Calculated properties

r²SCAN gives Sn on Hf's site next to interstitial H in monoclinic HfO2 in P21/c (charge +1, C1 symmetry, atom: the defect's H, with 1 O and 1 Hf as neighbours) an O–H–Hf bond angle of 67 deg, a H···O distance to the nearest acceptor that the O–H bond points toward of 1.98 Å, an O···O separation in the O–H···O contact with the nearest acceptor that the bond faces of 2.63 Å and an O-H···O angle to the nearest acceptor that the O-H bond points toward of 122 deg.